Computed values

formula  symmetry  system  method  result
LaBiZnO4  P212121, #19  -  r2SCAN+rVV10  magnetic moment 0.0 μB/atom
AlC  R-3m, #166  -  r2SCAN+rVV10  ΔHf -0.1 eV/atom
NbSn(1 0 0) surface  P213, #198  -  DFT-r2SCAN  surface energy σ 1.3 J/m²
Lu2ZnO4  Pmn21  -  DFT-r2SCAN  volumetric mass density 8.46 g/cc; E_compound − E_competing phases 84 meV atom⁻¹; cohesive energy 6.21 eV/atom
LiMg8Zn4Ta7N20  P1  -  DFT-r2SCAN  magnetic moment 0.0 μB/atom
Zn2Ga2O5  P21, #4  -  DFT-r2SCAN  atomic volume 11 Å^3/atom
CoIr2S4  Fd-3m  -  DFT-r2SCAN  ΔHf -0.5 eV/atom
TaMoMn4  P63mc  double counting: fixed, bands: pbesol, kelvin: 600  PBEsol+DMFT at 600 K with a fixed double counting  share of the density of states projected onto magnetic ions at the poorer gap edge in dynamical mean-field theory (0 if there is no gap or a wide band sets it) 0.00 %
Li3CaCuTe3  I-4m2  -  r2SCAN+rVV10  atomic volume 23 Å^3/atom
YTa3N6  C2/m, #12  -  DFT-r2SCAN  atomic volume 14 Å^3/atom
Sc2Nb3Mn9Al  Imma, #74  -  DFT-PBEsol  ΔHf -0.2 eV/atom
Mn4SiO10  P42/m, #84  -  r2SCAN+U  K0 263 GPa
ordered Ge0.75Si0.25O2  Cmmm, #65  -  DFT-r2SCAN  atomic volume 9 Å^3/atom
Fe3InO6  Pc, #7  -  DFT-HSE06  magnetic moment 0.0 μB/atom
Co2FeRuS5  I-4m2  -  r2SCAN+rVV10  atomic volume 16 Å^3/atom
Mg2(CH2O2N)(BO3)  Ama2  -  r2SCAN+rVV10  ΔHf -1.9 eV/atom
ScAs3Se6  Pm  -  r2SCAN+rVV10  magnetic moment 0.0 μB/atom
AgMo3O6(PO4)2  P21/m, #11  -  r2SCAN+U  calculated Eg^dir 1.93 eV
AlBO3  C2/m  -  DFT-r2SCAN  G 149 GPa; Young modulus 366 GPa
MnRuCu3As  P21/m  -  DFT-r2SCAN  magnetic moment 0.0 μB/atom
YReFe2B2  R-3m, #166  -  DFT-r2SCAN  volumetric mass density 9.09 g/cc; cohesive energy 5.81 eV/atom; electronic DOS g(EF) 0.568 per eV per atom
WMo2B2  Cmmm, #65  -  DFT-r2SCAN  magnetic moment 0.0 μB/atom
SmBiMoO5  P-1  -  r2SCAN+rVV10  atomic volume 14 Å^3/atom
Co2PdPtGe2  P21/m, #11  -  DFT-r2SCAN  G 54 GPa; Young modulus 147 GPa